{"formula": "As8Se9", "sg": "R-3m", "xc": "HSE", "calculated energy band gap [eV]": 0.09}
{"formula": "tetragonal NiV2Si", "sg": "P4/mmm", "xc": "r²SCAN", "calculated energy band gap [eV]": 0.00}
{"formula": "triclinic W2AlCoO8", "sg": "P-1", "xc": "HSE", "calculated energy band gap [eV]": 0.98}
{"formula": "monoclinic C8H6Br2CuN2", "sg": "C2/m", "xc": "HSE", "calculated energy band gap [eV]": 2.66}
{"formula": "cubic SnAuPdNi", "sg": "F-43m", "xc": "r²SCAN", "calculated energy band gap [eV]": 0.00}
{"formula": "orthorhombic Ga4CO4", "sg": "Cmc2_1", "xc": "HSE", "calculated energy band gap [eV]": 4.20}
{"formula": "monoclinic Ga2InBr8", "sg": "C2/m", "xc": "HSE", "calculated energy band gap [eV]": 0.89}
{"formula": "tetragonal IrFe5", "sg": "P4/mmm", "xc": "r²SCAN", "calculated energy band gap [eV]": 0.00}
{"formula": "orthorhombic Al2Ca3P4", "sg": "Pnnm", "xc": "r²SCAN", "calculated energy band gap [eV]": 1.27}
{"formula": "orthorhombic ordered TlSe0.5S0.5", "sg": "Fmmm", "xc": "HSE", "calculated energy band gap [eV]": 0.69}
{"formula": "Ba2TeSe", "sg": "R3m", "xc": "HSE", "calculated energy band gap [eV]": 2.68}
{"formula": "monoclinic Zn2CdSe3", "sg": "Cc", "xc": "HSE", "calculated energy band gap [eV]": 2.07}
{"formula": "tetragonal Al4FeMn", "sg": "P4/mmm", "xc": "r²SCAN", "calculated energy band gap [eV]": 0.00}
{"formula": "Sc3CrMn8", "sg": "P1", "xc": "r²SCAN", "calculated energy band gap [eV]": 0.00}
{"formula": "K3V5S10", "sg": "P1", "xc": "HSE", "calculated energy band gap [eV]": 0.83}
{"formula": "triclinic Co3Cr4P6O24", "sg": "P-1", "xc": "HSE", "calculated energy band gap [eV]": 3.98}
{"formula": "orthorhombic HfMnCuS4", "sg": "Imma", "xc": "HSE", "calculated energy band gap [eV]": 0.40}
{"formula": "hexagonal Fe2BP3O12", "sg": "P6_3/m", "xc": "HSE", "calculated energy band gap [eV]": 4.11}
{"formula": "rhombohedral Be2YRbCl8", "sg": "R-3", "xc": "HSE", "calculated energy band gap [eV]": 5.28}
{"formula": "LaMg8Al4", "sg": "I4/mmm", "xc": "r²SCAN", "calculated energy band gap [eV]": 0.00}
{"formula": "triclinic Ti4Ca4GeSi3O20", "sg": "P1", "xc": "HSE", "calculated energy band gap [eV]": 4.60}
{"formula": "trigonal GaLaGe2", "sg": "P-3m1", "xc": "r²SCAN", "calculated energy band gap [eV]": 0.00}
{"formula": "monoclinic CeBaBr6", "sg": "Cc", "xc": "HSE", "calculated energy band gap [eV]": 2.44}
{"formula": "Ba2U(SH)S4", "sg": "Cmc21", "xc": "r2SCAN+rVV10", "calculated energy band gap [eV]": 1.06}